Computed values

crystal  space group  case  theory  remark  result
rhodium monosilicide (RhSi)  Pnma  interstitial Al atom  optB86b-vdW on r²SCAN geometries  not checked against measurements; it pushes an atom of Si off its site  solution energy of Al relative to bulk Al 1.89 eV
the aqueous cleavage of the Ge-Si bond of GeH(OH)2-SiH3 (a cluster model of SiGe) by HF2⁻ with NH4⁺  -  3 further explicit waters, etchant at 1 mol/L, its parts already together, associative path  PBE0-D3(BJ)/SMD//B3LYP-D4  this method missed its lab check; the change with temperature is unreliable; ωB97M-V's barriers for Ge and SiGe are far above those from measured etch rates  common logarithm of the transition-state theory (TST) rate per bond per second with 1 molar pre-associated etchant at 80 °C -10.4